Simulation summary

compound  symmetry  system  theory  calculated widest gap in the density of states around EF [eV]  calculated HOMO-LUMO gap [eV]
orthorhombic FrHO  Cmc2_1  O_i^× defect, supercell size: 36 atoms  r²SCAN  2.173  1.006
trigonal Mg4Zn4S5Se3  P3m1  -  PBEsol  1.622  1.622